Computed values

compound	space group	case	method	remark	result
aqueous cleavage of the Ge-H bond of GeH(GeH3)2-H (a cluster model of germanium) by water (helped by H3PO4)	-	3 further explicit waters, etchant at 1 mol/L, direct path with no adduct	r²SCAN-D4/SMD//B3LYP-D4	this method missed its lab check; ωB97M-V's barriers for Ge and SiGe are far above those from measured etch rates	Gibbs energy barrier at 25 °C (largest rise from the reactants or any minimum reached first) 143.2 kJ/mol; log10 of the Eyring rate per bond in s⁻¹ (25 °C, 1 mol/L of etchant) -12.3
(001) face of silicon (2×1 structure, rest of the surface covered with H)	-	band of the Ge-H stretch of GeH bonded to Ge and two Si (one mode per cell) at the reacting site after the step SiH4(g) → SiH3* + H* (at the two atoms of one dimer (bare Ge and bare Ge)), 2.4 nm² cell	r²SCAN+rVV10	the product may have lower forms	harmonic wavenumber 2059 cm-1; anharmonic wavenumber (Morse estimate) 1979 cm-1; harmonic wavenumber with D in place of H 1466 cm-1
single Cu atom adsorbed on the distorted bare (100) surface of cubic TaN	-	-	rev-vdW-DF2	the saddle is unconfirmed; a soft, vacancy-free slab, unlike the real crystal	distance to the nearest N atom (at the easiest hop's saddle) 2.06 Å; height above the clean surface's outermost atom (at the easiest hop's saddle) 1.51 Å; Bader charge (at the easiest hop's saddle) -0.19 e; magnitude of its Hirshfeld spin moment (at the easiest hop's saddle) 0.00 μB
Sr4Ti3O10:La,Al (RP structure, 2 La_Sr and 2 Al_Ti per 2 f.u.)	-	lowest arrangement found, stress-free, space group C2	r²SCAN+rVV10	not checked against measurements	mean bond length of Ti 1.944 Å; shortest bond of Ti 1.889 Å; effective coordination number of Ti 6; largest displacement of Ti from its ideal site 0.08 Å; largest displacement of O from its ideal site 0.13 Å
2H-WS2	P63/mmc	Na on W's site	HSE06	a less sure level	zero phonon line (hole capture at charge -2) 0.98 eV; relaxation energy (hole capture at charge -2) 0.04 eV; emission peak if radiative (hole capture at charge -2) 0.94 eV; emission width at 300 K (hole capture at charge -2) 0.10 eV
pseudomorphic Ti on TiN(111), with a full layer of O in the places of the next N	-	2 monolayers	r²SCAN+rVV10	an idealized termination	work function 3.95 eV; shortest distance from the first layer to substrate O 2.17 Å; Bader charge per atom of the first layer 0.72 e; magnitude of the top layer's Hirshfeld spin moment per atom 1.50 μB; top layer's d-band centre relative to the Fermi level 1.16 eV
gas-phase dissociation CrO2Me2 → CrO2Me + CH3	-	-	PBE0-D3(BJ)//ωB97X-D3(BJ)	not checked against measurements; the double hybrid and the other functionals disagree	bond dissociation energy at 0 K 2.23 eV
a-Ga-Zn-O (cation ratio Ga:Zn = 5:1)	-	O atom (of a hydroxyl; neighbours Ga at 1.96 Å (which has 5 O), Ga at 2.02 Å (5 O), Ga at 2.30 Å (5 O); H at 0.974 Å; 0.97 Å from the defect) at interstitial H (charge -1; as a hydroxyl; nearest metals Ga at 2.5 Å, Ga at 2.6 Å, Ga at 2.6 Å, Ga at 2.7 Å and Ga at 2.8 Å)	r²SCAN	such values missed their lab check; a learned potential made the glass; metals trap two of the electrons, and in HSE06 such forms are almost never as stable as charge +1	quadrupole coupling C_Q of ¹⁷O -6.89 MHz; field-gradient asymmetry η 0.35